crystal & space group & method & remark & calculated bandgap energy [eV] \\
\hline
VPd$_2$Al & Fm$\bar{3}$m & DFT-r2SCAN & not the ground state & 0.00 \\